First-principles data

With DFT-r2SCAN, we obtain for Cl_i in low-density a-InGaZnO₄ (ρ = 5.53 g/cm³) (averaged across sites) (remark: a learned potential made the glass; not checked against measurements; a lower hop is often missed; one hop doesn't show how mobile it is) a lowest single-jump migration energy of Cl (charge -1) of 0.95 eV.

Calculations on interstitial O₂ in amorphous In-Ga-O (In:Ga = 1:5) (mean across sites adjacent to voids) with DD-PBE0 (remark: a learned potential made the glass; not checked against measurements; only 4 of 8 sites gave a value; it may sooner change its charge at most sites; a lower hop is often missed; one hop doesn't show how mobile it is; the sites that gave a value needn't be typical) yield a minimum energy barrier for one O₂ hop to another site at charge 0 of 2.08 eV.